Zr substituting for In next to interstitial O (Zr_In–O_i) in bixbyite In2O3 (Ia-3) (charge +1, C1 symmetry, local vibrational mode: the 2nd highest of 2, an asymmetric Zr-O-In stretch) was studied in PBEsol at r²SCAN's lattice (remark: its lab check passed, but had no case like this; may lie within the host's longitudinal optical band), where its harmonic wavenumber ν̃ equals 643 cm-1.